Q: What does DFT (PBEsol) give for hexagonal close-packed Pd (remark: doubtful)?
A: The density of states within about 0.2 eV of the Fermi energy is 2.342 states/eV per atom.